Simulation summary

compound; space group; functional; conductivity-to-relaxation-time ratio (undoped, a direction, 300 K) [×10¹⁸ per Ω m s]; conductivity-to-relaxation-time ratio (undoped, a direction, 600 K) [×10¹⁸ per Ω m s]; conductivity-to-relaxation-time ratio (undoped, a direction, 900 K) [×10¹⁸ per Ω m s]; undoped conductivity σ along lattice vector c divided by scattering time τ at 300 K [×10¹⁸ per Ω m s]; undoped conductivity σ along lattice vector c divided by scattering time τ at 600 K [×10¹⁸ per Ω m s]; undoped conductivity σ along lattice vector c divided by scattering time τ at 900 K [×10¹⁸ per Ω m s]
Nb3SnS6; P6_322; HSE06 + SOC; 180; 180; 170; 8.2; 8.0; 7.9